Simulation summary

fluorinated anatase TiO2(101), with 5.2 terminal F and 5.2 bridging F per nm², etch step *TiF2 + *O + HF(g) + H2O(g) → *TiF2-F + *O-H + H2O(g) (HF splitting its H-F bond over TiF2 and O, with H2O as the proton's relay), periodic surface cell, 1.16 nm² in area; r2SCAN+rVV10 (remark: the saddle covers only a later part of the step); Ti-F distance at the transition state (a bond that the reaction forms): 1.99 Å; O-H distance at the transition state (a bond that the reaction forms, shorter of two): 0.98 Å; O-H distance at the transition state (a bond that the reaction forms, longer of two): 1.51 Å; F-H distance at the transition state (a bond that the reaction breaks): 3.56 Å; O-H distance at the transition state (a bond that the reaction breaks): 1.05 Å; lower bound on the transition state's imaginary frequency: 66 cm-1